## Hf2TaSe4Te2 (P3m1)
HSE06+D3(BJ) results
formation energy: -1.11 eV/atom

## AlTa3C (Cmcm), fixed Ta3GaC cell
vdW-DF results
density of states within about 0.2 eV of the Fermi level: 0.384 states/eV per atom

## Ba2AuIn3 (Cm), at 8 GPa
DFT-LDA results
density of states within about 0.2 eV of the Fermi level: 0.623 states/eV per atom

## AlNiSb (F-43m)
HISS results
density of states within about 0.2 eV of the Fermi level: 0.199 states/eV per atom
mean Fermi velocity: 7.835 10⁵ m/s
shear modulus (Hill average): 51.89 GPa
Young's modulus (Hill average): 136.6 GPa
elastic constant C11: 180.8 GPa
elastic constant C12: 95.85 GPa

## MgCd (P4/mmm), on the lattice of PdCd
TM results
remark: doubtful
mean Fermi velocity: 11.95 10⁵ m/s

## Ga3GdO6 (R3), -2.4% uniaxial strain parallel to [0001]
LDA+U results
theoretical band gap: 2.78 eV

## Ti2Hf2CN3 (P-3m1)
SevenNet-0 (machine-learned potential) results
lowest optical phonon at the zone centre (negative if imaginary): 97.49 cm⁻¹

## SnSiO4 (I-4), (001) plane strained biaxially by +4.5%, remaining dimensions unchanged
r²SCAN results
energy relative to the unstrained cell: 7.325 meV/atom
mean in-plane stress, positive in tension: 1.694 GPa

## HfY2MgO6 (R-3)
GGA-PBEsol results
formation energy: -3.36 eV/atom

## Pd2PtZn (P4/mmm)
r²SCAN results
density of states within about 0.2 eV of the Fermi level: 0.899 states/eV per atom
Drude plasma energy (mean over directions): 6.140 eV
Drude plasma energy (in the basal plane): 5.967 eV
Drude plasma energy (along c): 6.471 eV
resistivity times mean free path, ρλ (mean over directions): 6.848 10⁻¹⁶ Ω m²
resistivity times mean free path, ρλ (in the basal plane): 7.159 10⁻¹⁶ Ω m²

## Al2HfTi3C2 (P3m1)
r²SCAN results
lowest optical phonon at the zone centre (negative if imaginary): 82.07 cm⁻¹

## InHf2N (P6_3/mmc), biaxially strained by +2% in the (11-20) plane
GGA-PBEsol results
remark: without LO-TO splitting
highest zone-center phonon frequency: 543 cm-1

## Ga2Sb4N3As3 (Pmm2), fixed Ga2Al4N3As3 cell
r²SCAN results
lowest optical phonon at the zone centre (negative if imaginary): -199.7 cm⁻¹

## CuRb5Sb2 (R-3m)
DFT-LDA results
mean electron effective mass: 0.15 m_e

## SnPb2SSe2 (P-3m1), biaxially strained by +2% in the (10-10) plane
BEEF-vdW results
energy relative to the unstrained cell: 5.531 meV/atom
mean in-plane stress, positive in tension: 1.508 GPa

## Ag2BaSrSb2 (P-4m2)
r²SCAN results
remark: without LO-TO splitting
highest zone-center phonon frequency: 155 cm-1

## orthorhombic PbCsBr3 (Pnma), -0.8% uniaxial strain parallel to [010]
GGA-PBEsol results
remark: without LO-TO splitting
highest zone-center phonon frequency: 146 cm-1

## NiCu3La6 (Amm2)
HSE results
volume: 27.3 Å³/atom

## Cd2Mn5Te7 (R3m), on the lattice of Cd2Zn5Te7
GGA-PBEsol results
net magnetic moment: 1.72 μB/atom

## zinc-blende CdS
HSE results
theoretical band gap: 2.13 eV
experiment: band gap 2.42 eV (sphalerite, 298 K)

## PdIrYLa (F-43m)
SCAN results
density of states within about 0.2 eV of the Fermi level: 0.531 states/eV per atom
mean Fermi velocity: 6.074 10⁵ m/s

## Cu2SrBaS2F2 (P4mm)
r²SCAN results
theoretical band gap: 2.02 eV

## BaSrPtZn (R3m)
vdW-DF3-opt1 results
volume: 33.4 Å³/atom

## MoZrHfTe6 (P3m1)
rVV10 results
elastic constant C33: 45.54 GPa
elastic constant C44: 18.95 GPa
Poisson's ratio (Hill average): 0.238